DFT results

## CoZr6Br15 (Im-3m)
r2SCAN+rVV10 results
electron effective mass mn* (density of states): 3.2 m₀
conduction-band effective DOS at 300 K: 1.4e+20 cm⁻³
CB1–CB2 separation: 0.00 eV
mh: 0.96 m₀
hole density-of-states effective mass: 1.8 m₀
Nv at 300 K: 6.2e+19 cm⁻³

## GdTa6Cl18 (R-3)
r2SCAN+rVV10 results
net spin moment: 0.32 μB per atom